At the ωB97M-V//ωB97X-D3(BJ) level, the gas-phase complex formed by MoOF4 and Si(OH)(NH2)3 before they react to give MoO(OSi(NH2)3)F3 with loss of HF (singlet; second reactant: a molecular model of a silanol on nitride; surface modeled: silicon nitride) (remark: not checked against measurements) shows a ΔH_298 with respect to the isolated reactants of -102.1 kJ/mol.
According to PW6B95-D3(BJ)//ωB97X-D3(BJ), the post-reaction complex for the gas-phase ligand metathesis Rh(CH2CHCH2)3 + SiH2I2 → Rh(CH2CHCH2)2I + SiH2ICH2CHCH2 (multiplicity: singlet) (remark: not checked against measurements) has a ΔH_298 with respect to the isolated reactants of -60.8 kJ/mol.
According to ωB97M-V//ωB97X-D3(BJ), the product complex of the gas-phase ligand exchange Ir(acac)(cod) + SiH2Cl2 → Ir(cod)Cl + SiH2ClOC(CH3)(CHC(CH3)(O)) (singlet; acac: acetylacetonate, cod: 1,5-cyclooctadiene) (remark: not checked against measurements) has a ΔH_298 with respect to the isolated reactants of -45.0 kJ/mol.
According to PBE0-D3(BJ)//ωB97X-D3(BJ), the product complex of the gas-phase protolysis MoOF4 + HCl → MoOClF3 + HF (singlet) (remark: not checked against measurements) has a ΔH_298 with respect to the isolated reactants of -10.9 kJ/mol.